{"compound": "Zr7TiC2N2", "space_group": "Imm2", "method": "LDA", "remark": "doubtful: it includes the strain energy of another functional's geometry", "mixing enthalpy with respect to Cmmm Zr4CN and Cmmm Ti4CN [meV/atom]": 27.16}
{"compound": "Sr2ZnO3", "space_group": "Immm", "method": "MACE-MPA-0 (machine-learned potential)", "lowest Γ-point phonon frequency excluding acoustic modes (imaginary reported as negative) [cm-1]": -190.1}
{"compound": "TaNbAsBi", "space_group": "Pmm2", "method": "HSE06", "volume [Å^3/atom]": 19.9}
{"compound": "RhNiAg4", "space_group": "Pmmm", "system": "on the lattice of RhPdAg4", "method": "HSE06", "remark": "doubtful", "lowest Γ-point phonon frequency excluding acoustic modes (imaginary reported as negative) [cm-1]": 44.30}
{"compound": "La2AgPt5Al4", "space_group": "Cmmm", "method": "r2SCAN", "formation energy per atom [eV per atom]": -1.03}
{"compound": "CsKWO2F4", "space_group": "Cm", "method": "RS-DDH", "calculated energy gap [eV]": 6.76}
{"compound": "RbCuTe", "space_group": "P63/mmc", "method": "BEEF-vdW", "C13 [GPa]": 9.55, "C33 [GPa]": 36.08, "C44 [GPa]": 12.07, "Poisson's ratio (Voigt–Reuss–Hill average)": 0.237, "aggregate compressional wave velocity V_P [km/s]": 3.215, "S-wave velocity of the polycrystalline material [km/s]": 1.887}
{"compound": "InB3P4", "space_group": "P-4m2", "method": "r2SCAN", "formation energy per atom [eV per atom]": -0.18}
{"compound": "IrNi", "space_group": "P4/mmm", "method": "HISS", "electronic DOS in a window of about ±0.2 eV centered on the Fermi energy [states/eV per atom]": 0.659, "⟨v_F⟩ [10⁵ m/s]": 5.871}
{"compound": "CoPdNi4", "space_group": "P3m1", "system": "-1.2% uniaxial strain along [11-20]", "method": "r2SCAN", "remark": "without LO-TO splitting", "highest optical phonon frequency at Γ [cm-1]": 288}
{"compound": "BaSrMgP2", "space_group": "Cmc21", "method": "PBEsol", "electron effective mass [m0]": 0.35}
{"compound": "Ca4Mg2Sb3As", "space_group": "Cm", "method": "mBEEF", "calculated lowest direct band-gap energy E_dir [eV]": 1.649}
{"compound": "CaIrRuGe2", "space_group": "I-4m2", "method": "vdW-DF3-opt1", "volume [Å^3/atom]": 17.8}
{"compound": "CsLi2Sb", "space_group": "Amm2", "method": "PBEsol", "calculated energy gap [eV]": 0.74}
{"compound": "SrAgO2", "space_group": "C2/m", "system": "+2.4% uniaxial strain along [001], other dimensions held", "method": "PBEsol", "lowest Γ-point phonon frequency excluding acoustic modes (imaginary reported as negative) [cm-1]": 66.85}
{"compound": "Be3CdZn3Se7", "space_group": "R3m", "method": "PBEsol", "volume [Å^3/atom]": 20.7}